HSE06 on r2SCAN geometries predicts that an H atom (neighbours Zn at 1.75 Å (which has 4 O), In at 2.10 Å (4 O); nearest O at 2.29 and 2.43 Å) at interstitial H (charge 0; as H on metal; nearest metals Zn at 1.7 Å, In at 2.1 Å, In at 3.0 Å, In at 3.1 Å and In at 3.2 Å) in amorphous In-Zn oxide (In:Zn = 5:1) (remark: a learned potential made the glass; the structure isn't a minimum in HSE06; this form is never the stable one in HSE06) has a site-projected s spin magnetisation (PAW sphere) of 0.185 electrons. r2SCAN+rVV10 predicts that the reaction O-H* + SiMe3(OMe) + NH3 → O-SiMe3* + MeOH + NH3 (first ligand exchange) on α-cristobalite SiO2(101) surface with a single-silanol density of 4.9 nm⁻² (in-plane supercell area 1.63 nm²) (remark: the saddle covers only a later part of the step) has a ZPE correction to the activation barrier, relative to the adsorbed state of -0.05 eV and a ZPE(TS) − ZPE(separated reactants) of 0.06 eV. r2SCAN-D4/SMD//B3LYP-D4 with 12 explicit outer waters gives the aqueous reaction of [MoO(OH)4]⁻ with H2O to give [MoO(OH)5]²⁻ and H⁺ (remark: the same calculation in ωB97M-V/SMD missed its lab check; the method's mean absolute error on like measurements is 2.6 log units) a negative base-10 logarithm of the acid dissociation constant at 25 °C of 12.8. ωB97X-D3(BJ) predicts that the gas-phase ligand exchange MoHCp(CO)3 + AlH3 → MoH2(CO)3 + AlH2Cp has an Al-C bond length in the second product (bond formed by the reaction) of 2.23 angstrom, a Mayer bond index for the Al-C bond formed in the second product of 1.88 and a Hirshfeld partial charge q(Al) in the second product of 0.40 e. harmonic transition-state theory on r2SCAN+rVV10//rev-vdW-DF2 gives decomposition of adsorbed CCO to adsorbed CO and adsorbed atomic carbon on the W(110) surface (remark: the same calculation in rev-vdW-DF2 missed its lab check on barriers) a 200 °C forward rate constant, log10(k/s⁻¹) of 4.3, a 300 °C forward rate constant, log10(k/s⁻¹) of 6.0, a 400 °C forward rate constant, log10(k/s⁻¹) of 7.1 and a log10(k_rev/s⁻¹) at 300 °C, per site at unit coverages of 1.6. ωB97M-V/SMD//B3LYP-D4 predicts that the first transition state in the aqueous cleavage of the Si-H bond of Si(OH)F2-H by HF (3 further explicit waters, etchant at 1 mol/L, associative path; at this point: Si-F forms and H transfer) has a Si-H Wiberg bond order (bond to the leaving group) of 0.85, a central Si atomic charge (IAO) of 1.77 e, an IAO charge on the leaving H of -0.21 e and a Wiberg index of the developing Si···F bond of 0.17. RPBE predicts that Cd at the symmetric [1-210] tilt grain boundary with (10-12) boundary plane in hcp Ti (1 solute atom per 0.81 nm²) (remark: only its sign in r2SCAN was checked against measurements; the host has moments that may be an artifact) has a Rice-Wang ΔW_sep per solute, most favorable free-surface site on either side of the fracture (< 0 embrittling) of -0.90 eV. RPBE//rev-vdW-DF2 gives Ni(111): cyclo[CH2CH2CH2CH2CH2CH]* → cyclo[CH2CH2CH2CH2CHCH]* + H* an E_a from the adsorbed reactant of 0.57 eV.